Crystal & Space group & System & Functional & Remark & O 1s XPS binding energy shift from the pristine host (initial-state approximation, one atom 1.3 Å away from the defect center) [eV] & O 1s XPS binding energy shift from the pristine host (initial-state approximation, one atom 1.4 Å away from the defect center) [eV] & O 1s XPS binding energy shift from the pristine host (initial-state approximation, one atom 2.4 Å away from the defect center) [eV] & O 1s XPS binding energy shift from the pristine host (initial-state approximation, one atom 2.6 Å away from the defect center) [eV] & O 1s XPS binding energy shift from the pristine host (initial-state approximation, one atom 2.7 Å away from the defect center) [eV] & O 1s XPS binding energy shift from the pristine host (initial-state approximation, one atom 2.9 Å away from the defect center) [eV] \\
\hline
monoclinic HfO$_{2}$ & No. 14 & La substitutional on Hf adjacent to a Ta substitutional on Hf, charge 0 & r2SCAN & such values missed their lab check & 0.20 & 0.31 & 0.55 & 0.09 & -0.42 & -0.14 \\